First-principles data

| Formula | Space group | Functional | Remark | Result |
|---|---|---|---|---|
| C40 NbSi₂ | P6₂22 | DFT-r2SCAN | not checked against measurements | (ħω_p,a)² 9.82 eV²; cc component of the squared intraband plasma frequency, (ħω_p,cc)² 16.4 eV² |
| molybdenum cobalt boride Mo₂CoB₂ | Immm | r2SCAN with spin–orbit coupling | not checked against measurements | (ħω_p,a)² 16.7 eV²; squared Drude plasma frequency (ħω_p)² along b 22.4 eV²; cc component of the squared intraband plasma frequency, (ħω_p,cc)² 13.4 eV² |